Computed values

Crystal, Space group, Case, Theory, Result
BeHg2Te3, Cmc21, -, PBEsol, lowest q = 0 optical phonon frequency ν_opt (minus sign if imaginary) 23.91 cm^-1; strong optical absorption onset E_onset at 10 μm⁻¹ 1.730 eV; reflectivity at 589 nm 45.43 %; n(589 nm) 4.665; n(193 nm) 1.235; imaginary part of the refractive index at 193 nm 2.212
orthorhombic SrPd₂AsP₃, Imm2, -0.8% (010) biaxial strain, HSE12s, energy difference ΔE with respect to the unstrained lattice 1.697 meV atom⁻¹; mean in-plane normal stress in the tension-positive convention -1.709 GPa